First-principles data

YSiBO$_{5}$ in P3$_{1}$
functional: r²SCAN
elastic stiffness constant C$_{11}$: 280 GPa
elastic stiffness constant C$_{12}$: 107 GPa
elastic stiffness constant C$_{13}$: 115 GPa
elastic stiffness constant C$_{33}$: 295 GPa
elastic stiffness constant C$_{44}$: 82.8 GPa
elastic stiffness constant C$_{14}$: -1.2 GPa